Simulation summary

With HSE06 on r2SCAN geometries, we obtain for an O atom (bonded to 1 In and 2 Ga; 3.57 Å from the defect) at an O vacancy (charge +2; the missing O was bonded to 1 In, 1 Ga and 1 Zn; nearest metals Ga at 2.3 Å, In at 2.5 Å, Zn at 2.7 Å, Ga at 2.7 Å and Ga at 3.2 Å) in am-InGaZnO4 (remark: such values missed their lab check; a learned potential made the glass) a quadrupole coupling C_Q of ¹⁷O of 4.09 MHz.